Within DFT-r2SCAN, decohesion at a (111) layer of tin atoms substituting for copper in Cu in Fm-3m, #225 (1 Sn per primitive in-plane unit cell (planar density 18.09 × 10¹⁴ cm⁻²), electrically neutral cell, fracture plane between layers 2.06 Å apart, Sn inside the crystal before fracture) (remark: estimated from the stress that remains) is found to have a length increase ΔL perpendicular to the sheet of 1.05 Å.
Cleavage fracture along a (111) sheet of H_i defects in Ir in Fm-3m, #225 (H in the uncleaved crystal, H areal density 3.91 nm⁻², i.e. 1 per 4 primitive 2D cells, uncharged cell, interlayer spacing 2.22 Å at the cut) was studied in DFT-r2SCAN (remark: estimated from the stress that remains), where its length increase ΔL perpendicular to the sheet equals 0.04 Å.